First-principles data

Y2InTaO7 (Ama2)
functional: r2SCAN
density: 6.841 g/cm³
mean distance to the nearest neighbour: 2.057 Å
lattice constant a: 7.498 Å
lattice constant b: 10.42 Å
lattice constant c: 7.275 Å
mean distance from the Ta site to its 6 nearest neighbours: 1.972 Å

PtB3 (P-6m2)
functional: r2SCAN
density: 10.64 g/cm³
mean distance to the nearest neighbour: 1.829 Å
lattice constant a: 2.971 Å
lattice constant c: 4.644 Å
mean distance from the Pt site to its 8 nearest neighbours: 2.310 Å

Nb2Ru3 (I4/mmm)
functional: r2SCAN
density: 10.39 g/cm³
mean distance to the nearest neighbour: 2.626 Å
mean distance from Nb to its 8 nearest neighbours: 2.686 Å

LaSc5O9 (Cm)
functional: HSE06
density: 4.697 g/cm³
mean distance to the nearest neighbour: 2.093 Å
lattice constant a: 13.77 Å
lattice constant b: 3.261 Å
lattice constant c: 8.161 Å
β of the conventional cell: 101.5 °

Ca4GeTe5 (I4/mmm)
functional: r2SCAN
density: 4.598 g/cm³
mean distance to the nearest neighbour: 3.123 Å
lattice constant a: 4.457 Å
lattice constant c: 31.67 Å
mean distance from the Ge site to its 6 nearest neighbours: 3.124 Å

K2Li4LaAcAs4 (C2/m)
functional: HSE06
density: 4.213 g/cm³
mean distance to the nearest neighbour: 2.818 Å
lattice constant a: 19.12 Å
lattice constant b: 4.481 Å
lattice constant c: 7.767 Å
β of the conventional cell: 113.9 °

LaScS2 (P4/mmm)
functional: r2SCAN
density: 4.623 g/cm³
mean distance to the nearest neighbour: 2.806 Å
lattice constant a: 3.984 Å
lattice constant c: 5.612 Å
mean distance from the Sc site to its 6 nearest neighbours: 2.813 Å

BaTaNbO6 (Cm)
functional: r2SCAN
density: 5.968 g/cm³
mean distance to the nearest neighbour: 1.961 Å
lattice constant a: 9.923 Å
lattice constant b: 3.905 Å
lattice constant c: 7.861 Å
β of the conventional cell: 112.1 °

CuGaSeS (Cc)
functional: HSE06
density: 4.949 g/cm³
mean distance to the nearest neighbour: 2.333 Å
lattice constant a: 7.789 Å
lattice constant b: 7.791 Å
lattice constant c: 6.634 Å
β of the conventional cell: 125.5 °

CaYCuAl (F-43m)
functional: r2SCAN
density: 3.943 g/cm³
mean distance to the nearest neighbour: 3.108 Å
lattice constant a: 7.178 Å
mean distance from the Al site to its 8 nearest neighbours: 3.108 Å

Hf2ZrZn3Al6 (C2/m)
functional: r2SCAN
density: 6.776 g/cm³
mean distance to the nearest neighbour: 2.841 Å
lattice constant a: 9.849 Å
lattice constant b: 5.737 Å
lattice constant c: 6.993 Å
β of the conventional cell: 90.69 °

LaPdAuZn (R3m)
functional: r2SCAN
density: 9.838 g/cm³
mean distance to the nearest neighbour: 2.777 Å
lattice constant a: 4.466 Å
lattice constant c: 14.88 Å
mean distance from the Au site to its 10 nearest neighbours: 2.943 Å

ordered AlP0.5As0.25Sb0.25 (Pmm2)
functional: HSE06
density: 3.296 g/cm³
mean distance to the nearest neighbour: 2.436 Å
lattice constant a: 4.025 Å
lattice constant b: 8.062 Å
lattice constant c: 5.691 Å
mean distance from Al to its 4 nearest neighbours: 2.469 Å

K2SnHfTeSe3 (Pm)
functional: r2SCAN
density: 5.127 g/cm³
mean distance to the nearest neighbour: 2.882 Å
lattice constant a: 7.522 Å
lattice constant b: 4.177 Å
lattice constant c: 8.015 Å
β of the conventional cell: 107.9 °

WRu2Cu (Fm-3m)
functional: r2SCAN
density: 13.58 g/cm³
mean distance to the nearest neighbour: 2.613 Å
lattice constant a: 6.036 Å
mean distance from the Cu site to its 8 nearest neighbours: 2.613 Å

ordered Mg0.25Hg0.75Te (Amm2)
functional: r2SCAN
density: 6.728 g/cm³
mean distance to the nearest neighbour: 2.824 Å
lattice constant a: 4.643 Å
lattice constant b: 9.255 Å
lattice constant c: 13.06 Å
mean distance from the Mg site to its 4 nearest neighbours: 2.806 Å

MgHf2Pd3 (P4/mmm)
functional: PBEsol
density: 11.28 g/cm³
mean distance to the nearest neighbour: 2.802 Å
lattice constant a: 3.230 Å
lattice constant c: 9.882 Å
mean distance from the Hf site to its 14 nearest neighbours: 3.010 Å

ZnCd2Te3 (Cmc21)
functional: r2SCAN
density: 5.666 g/cm³
mean distance to the nearest neighbour: 2.712 Å
lattice constant a: 13.57 Å
lattice constant b: 7.838 Å
lattice constant c: 7.416 Å
mean distance from Zn to its 4 nearest neighbours: 2.654 Å

HfV2SiC4 (P3m1)
functional: r2SCAN
density: 6.073 g/cm³
mean distance to the nearest neighbour: 1.943 Å
lattice constant a: 3.252 Å
lattice constant c: 10.64 Å
mean distance from the V site to its 4 nearest neighbours: 1.955 Å

Sc4InGaN6 (C2/m)
functional: r2SCAN
density: 5.497 g/cm³
mean distance to the nearest neighbour: 2.197 Å
lattice constant a: 5.509 Å
lattice constant b: 9.466 Å
lattice constant c: 5.505 Å
β of the conventional cell: 109.3 °

Ti2Ru (I4/mmm)
functional: r2SCAN
density: 7.180 g/cm³
mean distance to the nearest neighbour: 2.643 Å
lattice constant a: 3.076 Å
lattice constant c: 9.621 Å
shortest distance from Ru to another atom: 2.643 Å

HgZnGe2Bi4 (I-4)
functional: r2SCAN
density: 7.768 g/cm³
mean distance to the nearest neighbour: 2.765 Å
lattice constant a: 6.475 Å
lattice constant c: 12.71 Å
mean distance from the Ge site to its 4 nearest neighbours: 2.768 Å

pyrochlore lutetium dititanate, +0.5% (001) biaxial strain
functional: r2SCAN
density: 7.361 g/cm³
mean distance to the nearest neighbour: 2.012 Å
shortest distance from O to its first shell of neighbours: 1.951 Å
longest distance from O to its first shell of neighbours: 2.170 Å
strain normal to the (001) plane: -0.329 %
experiment: unstrained Lu2Ti2O7 (Fd-3m): density 7290 kg/m³, or 7.29 g/cm³

HfZrCO (P4/mmm)
functional: r2SCAN
density: 10.11 g/cm³
mean distance to the nearest neighbour: 2.289 Å
lattice constant a: 3.268 Å
lattice constant c: 4.578 Å
mean distance from the O site to its 6 nearest neighbours: 2.303 Å